Task: estimate the GGA-PBEsol result for orthorhombic Ta-V-Re compound TaVRe (Imma) (fixed HfVRe cell).
Answer: average nearest-neighbor distance ⟨dNN⟩ 2.720 Å and ⟨d⟩ from the Ta site to its 16 NNs 3.060 Å